First-principles data

α-cristobalite SiO2(101) with 4.9 single silanols per nm², surface O atom (bonded to Si, and to Si of the adsorbate; 0.3 Å below the adsorbate-free surface's top heavy atom) beside the adsorbed product of the step O-H* + SiMe(OMe)3 → O-SiMe(OMe)2* + MeOH, coverage 0.61 per nm² by HSE06 ΔSCF on r2SCAN+rVV10 geometries (remark: its lab check passed, but had no case like this; the product may have lower forms) => O 1s core ionization energy (relative to the vacuum level of the surface with no adsorbate, calibrated using one experimental peak) 538.06 eV, ΔEB(O 1s) relative to the substrate line 0.11 eV
SiH4* → SiH3* + H* step on Si-terminated NiSi2(111) at a CH2CHCH2 precoverage of 5.2 nm⁻², 1.15 nm² surface supercell by optB88-vdW//rev-vdW-DF2 (remark: not checked against measurements; the surface itself rearranges; the layer has a lower arrangement that the search missed; the search may have missed a lower arrangement of the layer) => ΔE_rxn (species adsorbed separately) -0.46 eV
hydroxylated α-Al2O3(0001), with 15.3 bridging OH per nm², band of the O-H stretch of hydrogen-bonded OH bonded to two Al (2 modes per cell) at the reacting site before the step O-H* + RuCp2 → O-Ru(C5H5)* + CpH, 1.4 nm² cell by r2SCAN+rVV10 (remark: such values missed their lab check in r2SCAN+rVV10; rough for a hydrogen-bonded group) => anharmonic frequency (Morse estimate) 3374 cm⁻¹
Ti(N(CH3)2)2Cl2 adsorbed on Al-terminated Al3Ti(110) precovered with 5.0 C2H5 per nm², 1.4 nm² surface supercell by rev-vdW-DF2 => largest Ti-N bond length inside the adsorbate 1.88 Å, largest C-N bond length inside the adsorbate 1.46 Å, Ti-Cl bond length of the adsorbed species 2.25 Å
OH on Se's site in free-standing monolayer SnSe (puckered) by HSE06 (remark: the defect holds the carrier little better than the perfect sheet does; an unsure charge correction; such values missed their lab check) => trap level Et − Ev (-/2-) 2.01 eV, trap depth Ec − Et (-/2-) -0.41 eV, ε(-1/-2) − E_vac -2.77 eV
hexagonal 2H-MoTe2 (P63/mmc) with Te sites 1.56% occupied by N (4.1×10²⁰ dopants/cm³), non-SOC calculation, bulk layered phase, ordered array of charge-neutral dopants, undoped lattice constants from r2SCAN+rVV10 by TASK on r2SCAN+rVV10 geometries (remark: not checked against measurements; its carriers are neither clearly free nor bound; the valence band edge is ill-defined) => theoretical mean energy of the minority-spin in-gap impurity band above the valence band maximum 0.33 eV, theoretical onset of the impurity band in the gap (minority spin, VBM set to zero) 0.31 eV, theoretical top of the minority-spin in-gap impurity band relative to the VBM 0.34 eV, occupied fraction of the minority-spin impurity band in the gap 3 %, N-projected weight of the in-gap impurity band (minority spin) 8 %, weight of the minority-spin in-gap impurity band on the neighbors of N 13 %
monoclinic HfO2 [P21/c], Zr on Hf's site next to interstitial Cu, charge +3 by r2SCAN => net Bader charge of one oxygen atom located 3.6 Å from the centre of the defect -1.17 e, net Bader charge of one oxygen atom located 3.7 Å from the centre of the defect -1.34 e, net Bader charge of one hafnium atom located 3.9 Å from the centre of the defect 2.61 e, net Bader charge of one oxygen atom located 4.0 Å from the centre of the defect -1.35 e, net Bader charge of one oxygen atom located 4.1 Å from the centre of the defect -1.33 e, net Bader charge of one hafnium atom located 4.2 Å from the centre of the defect 2.67 e
cubic Si [Fd-3m], Pd interstitial at the Lomer dislocation, Burgers vector 1/2⟨110⟩, line along ⟨110⟩, glide plane (001), core structure: 5/7 ring, one defect per 15.4 Å of line by r2SCAN (remark: this method missed its lab check; the crystal between the cell's cores is strongly sheared) => dislocation binding energy for a Fermi level 0.21 eV above the valence band maximum, positive if attractive 0.95 eV, dislocation binding energy for a Fermi level 0.54 eV above the valence band maximum, positive if attractive 0.95 eV
bilayer of GaSe-type Ga2SSe (S-Ga-Ga-Se from the bottom) on GaS sliding from AbbA BaaB to AbbA CbbC stacking, registry given bottom first, anions in caps, strained to a shared lattice constant a by rev-vdW-DF2 (remark: not checked against measurements; sensitive to the choice of valence shells) => interlayer binding energy (in AbbA CbbC stacking) 15.68 meV/Å², energy barrier for interlayer sliding away from AbbA CbbC stacking 15.04 meV per unit cell, sliding barrier per area (out of AbbA CbbC stacking) 1.308 meV/Å², sliding barrier per unit cell out of AbbA BaaB stacking 12.85 meV per unit cell, peak interlayer shear stress (out of AbbA CbbC stacking) 318 MPa
β-Ga2O3 [C2/m], K on Ga's site, charge -2, on the Ga site with 6 O at 1.94 to 2.07 Å, atom: Ga with 4 O at 1.76 to 1.87 Å, 3.4 Å from the defect by r2SCAN ΔSCF (remark: such values missed their lab check, which had only other elements) => Ga 2p XPS chemical shift vs. the equivalent site in the defect-free crystal -0.90 eV, Ga 2p XPS chemical shift vs. the mean of all gallium sites in the defect-free crystal -0.86 eV, initial-state Ga 2p binding-energy shift with respect to the corresponding site in the pristine crystal -0.90 eV, screening contribution to the Ga 2p binding-energy shift with respect to the corresponding site in the pristine crystal 0.00 eV
pristine MgO(100), band of the skeletal bend at N bonded to two C and Mg (mixed with the Mg-N stretch of N bonded to two C and Mg; rock of CH3 bonded to N; one mode per cell) at the reacting site after the step SiMe3(NMe2) → SiMe3* + NMe2*, 1.4 nm² supercell by r2SCAN+rVV10 (remark: not checked against measurements; the product may have lower forms) => infrared intensity I⊥ (per cell, field perpendicular to the surface plane) 7.0 km/mol
amorphous gallium zinc oxide with an atomic Ga:Zn ratio of 2:1, O atom (bonded to 2 Ga and 1 Zn; 3.59 Å from the defect) at interstitial H (charge -1; as a hydroxyl; nearest metals Ga at 2.4 Å, Ga at 2.6 Å, Ga at 2.8 Å, Ga at 2.9 Å and Ga at 3.1 Å) by LAK on r2SCAN geometries (remark: such values missed their lab check; a learned potential made the glass; metals trap two of the electrons) => C_Q(¹⁷O) 5.30 MHz
step HCOOH* + Cl* → HCOO* + HCl* on Ir(111) with a preadsorbed Cl coverage of 7.8 nm⁻², 1.03 nm² surface supercell by RPBE//rev-vdW-DF2 (remark: the search may have missed a lower arrangement of the layer) => Ea relative to separately adsorbed reactants 1.77 eV, reverse activation barrier from the separately adsorbed products 1.26 eV
ScAl [Pm-3m], free-standing 0.64 nm diameter [110] nanowire, 8 atoms per repeat, as Al4Sc4 by r2SCAN (remark: magnetic here, unlike the bulk, perhaps spuriously) => average change in bond distances from the unrelaxed bulk cut to the optimized geometry -1.7 %, largest center-to-center distance between atoms across the nanowire 5.0 Å
amorphous In-Ga-Zn oxide (In:Ga:Zn = 3:2:1), O atom (bonded to 2 Ga and 1 Zn; 3.22 Å from the defect) at an O vacancy (charge 0; the missing O was bonded to 2 In, 1 Ga and 1 Zn; nearest metals In at 1.7 Å, Ga at 1.8 Å, Zn at 2.2 Å, In at 2.4 Å and In at 3.4 Å) by r2SCAN (remark: not checked against measurements; a learned potential made the glass; with the core hole its sign may differ) => ΔEB(O 1s, initial state) with respect to the pristine-film O average 0.67 eV, defect-induced initial-state shift in the O 1s binding energy of the same atom 0.38 eV
dissociation of adsorbed AlHF2 into adsorbed AlF2 and H on the Al/Ru-terminated RuAl(110) surface by r2SCAN+rVV10//rev-vdW-DF2 (remark: this method puts whole depositions too far uphill; the slab's lower magnetic state isn't used) => ΔE_rxn (species adsorbed separately) 0.16 eV
low-density non-crystalline InGaZnO4 (mass density 5.53 g/cm³), In atom (neighbours O at 2.08, 2.13, 2.13, 2.22 and 2.39 Å; nearest metal Zn at 3.13 Å; 2.81 Å from the defect) at an O vacancy with one H 3.2 Å away (charge 0; as H on metal; the missing O was bonded to 3 In and 1 Ga; the metals nearest to the vacant site are In at 1.9 Å, Zn at 2.1 Å, In at 2.3 Å, Ga at 3.0 Å and Ga at 3.5 Å) by HSE06 on r2SCAN geometries (remark: not checked against measurements; a learned potential made the glass; this method's Ga and In couplings were 30 to 70% too small in two measured radicals; the isotropic part lacks core polarization; this form is never the stable one in HSE06) => isotropic hyperfine constant A_iso of ¹¹⁵In 299 MHz, smallest-magnitude principal value of the ¹¹⁵In hyperfine tensor 292 MHz, ¹¹⁵In hyperfine coupling tensor principal component (intermediate in magnitude) 293 MHz, ¹¹⁵In hyperfine coupling tensor principal component (largest in magnitude) 313 MHz
Ru [P63/mmc], cleavage through a sheet of Y on Ru sites in the (0001) plane, 3.95 Y per nm² or 1 per 4 primitive cells of the plane, neutral cell, cut between atomic planes 2.13 Å apart by RPBE on rescaled r2SCAN geometries (remark: the same calculation in r2SCAN missed its lab check) => segregation energy per Y atom from the bulk to the relaxed fracture surface (negative for an embrittler) -2.53 eV, relative change in relaxed W_sep vs. the pure crystal -32.1 %
monoclinic ZrO2 [P21/c], W in an interstitial position (W_{i}) by HSE06 (remark: a lower state may be missing; spin-orbit coupling matters here, and is left out; less sure for a partly filled d or f shell; the host's gap may be too narrow; this method missed its lab check) => trap level Et − Ev (0/2-) 4.87 eV, trap depth Ec − Et (0/2-) 0.42 eV
amorphous indium gallium oxide with an atomic In:Ga ratio of 1:5, O atom (bonded to 3 Ga; 3.17 Å from the defect) at an O vacancy with one H 3.2 Å away (charge -1; as H on metal; the missing O was bonded to 3 Ga; the metals nearest to the vacant site are Ga at 1.6 Å, In at 1.8 Å, Ga at 2.1 Å, Ga at 3.1 Å and Ga at 3.4 Å) by r2SCAN (remark: not checked against measurements; a learned potential made the glass; metals trap two of the electrons, and in HSE06 such forms are almost never as stable as charge +1; without the cell's charged background, about 0.2 eV higher per unit of positive charge; with the core hole its sign may differ) => ΔEB(O 1s, initial state) with respect to the pristine-film O average -0.02 eV, defect-induced initial-state shift in the O 1s binding energy of the same atom -0.08 eV
HfZrO4 [Pc], pair made of Y substituting for Hf and Y substituting for Zr (YHf–YZr), polar orthorhombic phase, Hf and Zr in alternate (001) planes, charge 0, atom: O with 1 Hf at 2.01 Å, 1 Zr at 2.19 Å and 2 Y at 2.19 to 2.29 Å, 2.2 Å from the defect by HSE06 ΔSCF on r2SCAN geometries (remark: such values missed their lab check) => O 1s XPS chemical shift vs. the equivalent site in the defect-free crystal -0.27 eV, O 1s XPS chemical shift vs. the mean of all oxygen sites in the defect-free crystal -0.02 eV
NH2/NH-terminated β-Si3N4(0001) (6.0 and 6.0 nm⁻², respectively), reaction N-GaEt2* + N2H4 → N-GaEt(NHNH2)* + C2H6 (co-reactant's ligand exchange; following N-H* + GaEt3 → N-GaEt2* + C2H6; the grafted Ga is bonded to one N and one NH2 of the surface), 1.50 nm² surface cell by rev-vdW-DF2//r2SCAN+rVV10 (remark: r2SCAN+rVV10 missed its lab check on barriers) => activation energy from the adsorbed state 1.66 eV, energy of the transition state with respect to the infinitely separated reactants 1.10 eV, reverse barrier, transition-state energy minus that of an intermediate 2.00 eV
Pbcn TiO2 (001) slab model (α-PbO2 prototype, 6 cation layers, no substrate), 2×1 slab supercell, top and bottom each binding 5 H2O per 50 Å² cell, (hkl) in the 4.5 × 5.5 × 4.9 Å setting by one-shot HSE06 on r2SCAN+rVV10 orbitals and geometries (remark: not checked against measurements; some molecules are loosely bound and turn easily; sensitive to the arrangement of H; one-shot gaps come out too wide in this compound; the k-mesh can miss a band edge) => Eea relative to the bulk conduction-band edge (mean of both sides) 2.75 eV
atomic F on the Si-terminated C49-TiSi2(021) surface, axes a < c < b, the most weakly bound atom of an adsorbed layer of 9.8 F atoms/nm² (8 per cell), with the others left on the surface, most stable site by rev-vdW-DF2 (remark: the real surface would probably be partly covered by its own adatoms) => lowest of the three vibrational frequencies of F (host atoms fixed) 241 cm⁻¹, wavenumber ν̃ of the second highest of three localised fluorine vibrations in a static lattice 308 cm⁻¹, wavenumber ν̃ of the highest of three localised fluorine vibrations in a static lattice 488 cm⁻¹
an O vacancy near the interface of amorphous La2O3 on amorphous SiO2, 4.0 Å into the amorphous La2O3 from interface 2, at a site bonded to 4 La by HSE06 (remark: one site in one model; this method missed its lab check) => isotropic 139La hyperfine splitting constant of the atom bearing the most spin density, in the +1 charge state 621.3 MHz
B on Si's site with added H near the interface of pseudomorphic Si0.75Ge0.25 on Si(001), 3.4 Å deep in Si0.75Ge0.25, measured from interface 1 by TASK (remark: one site in one model; one charge is only metastable; the passivant doesn't stay bonded at the defect; its rebonding leaves an atom further out short of a bond; the same calculation in HSE06 missed its lab check) => 0/-1 trap level above the Si0.75Ge0.25 valence band edge 1.57 eV
interstitial O2 molecule in amorphous In-Ga-Zn oxide (In:Ga:Zn = 1:3:2), mean over near-void sites by HSE06 (relaxed in HSE06) + transition-state theory with r2SCAN prefactors (remark: a learned potential made the glass; not checked against measurements; it may sooner change its charge at most sites; a lower hop is often missed; one hop doesn't show how mobile it is) => log10 of the lowest-energy-barrier O2 hop rate per second at 100 °C (charge 0) -12.5, log10 of the lowest-energy-barrier O2 hop rate per second at 250 °C (charge 0) -5.4, log10 of the lowest-energy-barrier O2 hop rate per second at 400 °C (charge 0) -1.5
single nickel atom on the (211) face of molybdenum by r2SCAN+rVV10 (remark: this method missed its lab check on barriers; the program warned about an electronic state; the slab's magnetism may be an artefact) => barrier for replacement of a surface-layer atom by the adatom (exchange process) 1.599 eV
C at an interstitial site near the interface between (0001)-oriented 4H-SiC and its Al2O3 overlayer, 1.0 Å into the amorphous Al2O3 from interface 1, the Si face, (0001), of 4H-SiC against Al2O3, bonded to 1 O + 1 Si at charge +2, bonded to 1 Al + 1 H + 1 O + 1 Si at charge -2 by r2SCAN (remark: one site in one model; includes a wider rearrangement of the stack; the defect moves or rebonds away from this site; the same calculation in HSE06 missed its lab check) => effective electron correlation energy, U_eff, of the defect in charge state 0 0.47 eV
Si-on-Hf substitution near the interface between an orthorhombic Hf0.5Zr0.5O2(100) overlayer and amorphous SiO2, depth 4.5 Å in o-Hf0.5Zr0.5O2 (from interface 1), 7-fold O-coordinated site by r2SCAN (remark: one site in one model; the same calculation in HSE06 missed its lab check) => ε(0/-2) − E_VBM (orthorhombic Hf0.5Zr0.5O2) 4.17 eV
splitting of surface-bound HCOOH into surface-bound COOH and H on the rhodium (111) surface already carrying 1.3 cyclopentadienyl ligands per square nanometer, 1.57 nm² surface supercell by RPBE//rev-vdW-DF2 (remark: any barrier to entering the layer is left out) => saddle-point energy with respect to the gaseous reactant 0.58 eV
wurtzite AlN [P63mc], Be on Al's site next to Sc on Al's site, charge 0, C1 symmetry by RPBE at r2SCAN's lattice => mean separation of the defect's beryllium atom from 3 neighbouring nitrogen atoms 1.706 Å